Calculations on a-Si<sub>0.63</sub>Al<sub>0.37</sub>O<sub>x</sub>N<sub>y</sub> (N/(N+O) = 0.24) with r2SCAN+rVV10 (remark: a learned potential made the glass) yield an average Z*(Al) of 2.71 e, an average Z*(N) of -2.09 e, an average Z*(O) of -1.78 e and an average Z*(Si) of 3.17 e.

Calculations on a-Si<sub>0.65</sub>H<sub>0.35</sub> (2.146 g/cc) with r2SCAN+rVV10 (remark: a learned potential made the glass) yield an average Z*(H) of -0.63 e and an average Z*(Si) of 0.34 e.

With r2SCAN+rVV10, we obtain for a-ZrO<sub>2</sub>-Y<sub>2</sub>O<sub>3</sub>-Ta<sub>2</sub>O<sub>5</sub> (19.5 mol% Y<sub>2</sub>O<sub>3</sub> and 6.3 mol% Ta<sub>2</sub>O<sub>5</sub>, balance ZrO<sub>2</sub>) (remark: a learned potential made the glass) an average Z*(O) of -2.53 e, an average Z*(Ta) of 5.94 e, an average Z*(Y) of 3.93 e and an average Z*(Zr) of 5.05 e.

Calculations on amorphous La58Zr42 oxide with r2SCAN+rVV10 (remark: a learned potential made the glass) yield an average Z*(La) of 4.18 e, an average Z*(O) of -2.62 e and an average Z*(Zr) of 4.89 e.

Calculations on a-Si<sub>0.81</sub>Al<sub>0.12</sub>Zr<sub>0.07</sub>O<sub>x</sub>N<sub>y</sub> (N/(N+O) = 0.66) with r2SCAN+rVV10 (remark: a learned potential made the glass) yield an average Z*(Al) of 2.88 e, an average Z*(N) of -2.40 e, an average Z*(O) of -2.01 e, an average Z*(Si) of 3.27 e and an average Z*(Zr) of 4.40 e.

With r2SCAN+rVV10, we obtain for a-SiO<sub>2</sub>-Na<sub>2</sub>O-B<sub>2</sub>O<sub>3</sub> (19.5 mol% Na<sub>2</sub>O and 10.4 mol% B<sub>2</sub>O<sub>3</sub>, balance SiO<sub>2</sub>) (remark: a learned potential made the glass) an average Z*(B) of 2.06 e, an average Z*(Na) of 1.07 e, an average Z*(O) of -1.57 e and an average Z*(Si) of 3.05 e.

Calculations on amorphous Hf36La26Si26Ti12 oxide with r2SCAN+rVV10 (remark: a learned potential made the glass) yield an average Z*(Hf) of 4.82 e, an average Z*(La) of 4.21 e, an average Z*(O) of -2.28 e, an average Z*(Si) of 3.44 e and an average Z*(Ti) of 4.51 e.

Calculations on a-Ge<sub>45</sub>Se<sub>39</sub>Te<sub>16</sub> with r2SCAN+rVV10 (remark: a learned potential made the glass) yield an average Z*(Ge) of 2.18 e, an average Z*(Se) of -1.99 e and an average Z*(Te) of -1.42 e.